crystal	space group	system	theory	remark	result
W₂ErLiO₈	P2/c	-	DFT-r2SCAN	-	highest LO frequency of the IR-active modes 936 1/cm
alpha-Sr₂CuB₂O₆	-	at 300 K	DFT-r2SCAN	-	κ_L,a 2.7 W/m-K; κ_L along b 3.6 W/m-K; κ_L along c 3.8 W/m-K
ordered Ba₀.₅Sr₀.₅As₂	Pm	-	r²SCAN+rVV10	-	smallest arsenic–arsenic separation d_min 2.52 Å; shortest Sr–As bond length 3.16 Å; shortest Ba–As bond length 3.29 Å
MoP2O7	Pa-3	-	r²SCAN+U	has imaginary modes; without LO-TO splitting	highest Γ-point phonon frequency 1288 1/cm
La3VO5(OH)3	P21/m	-	r²SCAN+U	-	rms displacement of O along the a axis at 298 K 0.095 Å; root-mean-square displacement of oxygen atoms along b at 298 K 0.111 Å; r.m.s. amplitude of thermal vibration of O along the c-axis at T = 298 K 0.099 Å; rms displacement of H along the a axis at 298 K 0.165 Å; root-mean-square displacement of hydrogen atoms along b at 298 K 0.203 Å; r.m.s. amplitude of thermal vibration of H along the c-axis at T = 298 K 0.199 Å
In2Te2Se	I41md	-	r²SCAN+rVV10	-	dν/dP of the highest-wavenumber mode 6.1 cm-1/GPa; −d ln ω_max/d ln V 0.42; minimum Grüneisen coefficient of vibrational modes with wavenumbers of at least 50 cm-1 -0.6; bulk modulus of elasticity 16 GPa
Ca5Ge3O11	P-1	at 300 K	DFT-r2SCAN	-	50% thermal conductivity accumulation frequency 58 1/cm; 90% thermal conductivity accumulation frequency 206 1/cm
Cu₅Ba₂F₁₄	C2/c	-	r²SCAN and HSE06	has imaginary modes	ε_∞ 2.44; refraction index 1.56; birefringence δ 0.037; optical reflectivity at photon energies below E_g 0.048; electronic contribution to the polarizability 21.5 Å³ per formula unit; highest LO frequency of the IR-active modes 578 1/cm
SnAu₂Cs₂S₄	Fddd	p-type conduction	r²SCAN + spin-orbit coupling	-	S at carrier concentration 1e+18 cm⁻³ and T = 600 K 739 μV K⁻¹; S at carrier concentration 1e+19 cm⁻³ and T = 600 K 541 μV K⁻¹; S at carrier concentration 1e+20 cm⁻³ and T = 600 K 343 μV K⁻¹; S at carrier concentration 1e+21 cm⁻³ and T = 600 K 146 μV K⁻¹
BeCdSe₂	I4̄2d	-	DFT-r2SCAN	-	C11 97.0 GPa; C12 52.0 GPa; C13 50.8 GPa; C33 78.9 GPa; C44 39.5 GPa; C66 39.3 GPa
Sc3SnS6	R-3	at 300 K	DFT-r2SCAN	-	κ_L along a in a single 100 nm grain 2.1 W/m-K; b-axis κ_ph within one 100 nm crystallite 2.1 W/m-K; single-grain lattice thermal conductivity κ_l (c axis, 100 nm grain) 2.3 W/m-K
ErLiO₂	P2₁/c	electrons as charge carriers	DFT-HSE06	-	S at carrier concentration 1e+18 cm⁻³ and T = 600 K -484 μV K⁻¹; S at carrier concentration 1e+19 cm⁻³ and T = 600 K -288 μV K⁻¹; S at carrier concentration 1e+20 cm⁻³ and T = 600 K -117 μV K⁻¹
PdTa₂S₆	C2/m	p-type conduction	HSE06 + spin-orbit coupling	-	S at carrier concentration 1e+18 cm⁻³ and T = 300 K 443 μV K⁻¹; S at carrier concentration 1e+19 cm⁻³ and T = 300 K 260 μV K⁻¹; S at carrier concentration 1e+20 cm⁻³ and T = 300 K 104 μV K⁻¹; S at carrier concentration 1e+21 cm⁻³ and T = 300 K 12 μV K⁻¹
BaGeSe₂	Pmc2₁	at 300 K	r²SCAN+rVV10	-	third-order anharmonic force in classically sampled thermal configurations as a percent of the harmonic force 21; percent 4-phonon contribution to τ⁻¹ of heat-carrying phonons 5; coherences' conductivity κ_C as a percentage of total lattice thermal conductivity 5
dysprosium orthovanadate (DyVO₄)	I4₁/a	at 300 K	DFT-r2SCAN	-	third-order anharmonic force in classically sampled thermal configurations as a percent of the harmonic force 14; percent 4-phonon contribution to τ⁻¹ of heat-carrying phonons 3; coherences' conductivity κ_C as a percentage of total lattice thermal conductivity 5
Al₂Mg₂Se₃S₂	P3̄m1	-	r²SCAN+rVV10	-	mean Mg on-site force constant 81 N/m; mean Al on-site force constant 188 N/m; mean Se on-site force constant 120 N/m; mean S on-site force constant 143 N/m
ZnBa₂SbN	P2₁/m	electrons as charge carriers	HSE06 + spin-orbit coupling	-	S at carrier concentration 1e+18 cm⁻³ and T = 600 K -654 μV K⁻¹; S at carrier concentration 1e+19 cm⁻³ and T = 600 K -456 μV K⁻¹; S at carrier concentration 1e+20 cm⁻³ and T = 600 K -260 μV K⁻¹; S at carrier concentration 1e+21 cm⁻³ and T = 600 K -90 μV K⁻¹
C₁₂H₁₆F₆N₂O₄V₂	P1̄	-	r²SCAN+rVV10 and HSE06	-	ε_∞ 2.82; refraction index 1.68; birefringence δ 0.392; optical reflectivity at photon energies below E_g 0.064; electronic contribution to the polarizability 34.7 Å³ per formula unit; highest LO frequency of the IR-active modes 3505 1/cm
AlZnBS₄	I4̄	at 600 K	DFT-r2SCAN	-	third-order anharmonic force in classically sampled thermal configurations as a percent of the harmonic force 21; percent 4-phonon contribution to τ⁻¹ of heat-carrying phonons 10; coherences' conductivity κ_C as a percentage of total lattice thermal conductivity 3
NiTaTe₅	Cmcm	-	r²SCAN + spin-orbit coupling	The undoped crystal's own electrons and holes change the coefficient by 10 μV/K or more up to 10²¹ per cm³ at 300 K, up to 10²¹ at 600 K and up to 10²¹ at 900 K, and the second set's often at heavier doping and lower temperature too. Those values, of which some even have their sign reversed, hang on the overlap, and on giving electrons and holes the same relaxation time. r2SCAN can close a real gap. HSE06 gives these bands no gap	thermopower S (undoped, T = 300 K) -1 μV K⁻¹; thermopower S (undoped, T = 600 K) -2 μV K⁻¹; thermopower S (undoped, T = 900 K) -4 μV K⁻¹
MgCa₅Se₆	C2/m	at 300 K	r²SCAN+rVV10	-	50% thermal conductivity accumulation frequency at 100 nm grain size 83 1/cm; 90% thermal conductivity accumulation frequency at 100 nm grain size 140 1/cm
CrSi2-type niobium digermanide	-	-	DFT-r2SCAN	-	a-axis CTE at 300 K 10.2 ppm/°C; b-axis CTE at 300 K 10.2 ppm/°C; axial thermal expansivity α_c at 300 K 8.8 ppm/°C
Zn₂HgTe₃	Cc	electrons as charge carriers	HSE06 + spin-orbit coupling	-	maximum power factor divided by relaxation time at 300 K 1.2 ×10¹⁰ W/(m K² s); maximum power factor divided by relaxation time at 600 K 4.1 ×10¹⁰ W/(m K² s); maximum power factor divided by relaxation time at 900 K 14 ×10¹⁰ W/(m K² s)
Ba4Bi2O9	P-1	-	DFT-r2SCAN	-	distance to the convex hull 0.0 meV/atom; E_coh per atom 4.70 eV/atom; calculated density 7.02 g/cc; energy of formation including the spin-orbit interaction -2.092 eV/atom